At the r²SCAN level, YPtGa$_{5}$ (P4/mmm) shows an ω$_{max}$(Γ) without LO-TO splitting of 226 1/cm, a lowest optic-mode frequency ω$_{opt}$,min of 80 1/cm and a vibrational frequency of yttrium moving in phase with its own copies of 153 1/cm. At the r²SCAN level, LiGdTe$_{2}$ (R$\bar{3}$m) shows an ω$_{max}$(Γ) without LO-TO splitting of 201 1/cm. According to r2SCAN+U, MgMo2O7 (P2/c) has an ω$_{max}$(Γ) without LO-TO splitting of 1014 1/cm, a strongest IR peak intensity normalized to the sum of all IR intensities of 27 %, an IR intensity of the strongest mode of 2297 km/mol per formula unit, a total integrated infrared absorption intensity per unit volume of 55.11 km/mol per Å³ and a frequency ω of the phonon with the highest infrared intensity of 737 1/cm. At the r2SCAN+U level, TaVO$_{4}$ (I4$_{1}$md) shows an ω$_{max}$(Γ) without LO-TO splitting of 853 1/cm, a strongest IR peak intensity normalized to the sum of all IR intensities of 21 %, an IR intensity of the strongest mode of 1868 km/mol per formula unit, a total integrated infrared absorption intensity per unit volume of 132.81 km/mol per Å³ and a frequency ω of the phonon with the highest infrared intensity of 504 1/cm. According to r2SCAN+U, Na6Cu9(PO4)8 (P-1) has an ω$_{max}$(Γ) without LO-TO splitting of 1137 1/cm, a strongest IR peak intensity normalized to the sum of all IR intensities of 12 %, an IR intensity of the strongest mode of 4057 km/mol per formula unit, a total integrated infrared absorption intensity per unit volume of 53.60 km/mol per Å³ and a frequency ω of the phonon with the highest infrared intensity of 1026 1/cm. According to r2SCAN+U, ZnCrF5 (C2/c) has an ω$_{max}$(Γ) without LO-TO splitting of 644 1/cm, a strongest IR peak intensity normalized to the sum of all IR intensities of 30 %, an IR intensity of the strongest mode of 675 km/mol per formula unit, a total integrated infrared absorption intensity per unit volume of 26.50 km/mol per Å³ and a frequency ω of the phonon with the highest infrared intensity of 585 1/cm. According to r²SCAN, Rb$_{2}$Pt(CN)$_{4}$ (rubidium tetracyanoplatinate) (Imma) has an ω$_{max}$(Γ) without LO-TO splitting of 2220 1/cm, a scattering efficiency S of the strongest band at Raman shifts from 700 to 1400 cm⁻¹ of 0.0 10⁻⁹ per cm and steradian and a total Raman efficiency S$_{tot}$ in the 700–1400 cm⁻¹ window without LO lines of 0.0 10⁻⁹ per cm and steradian. According to r²SCAN, CaMgTl (P-62m) has an ω$_{max}$(Γ) without LO-TO splitting of 215 1/cm.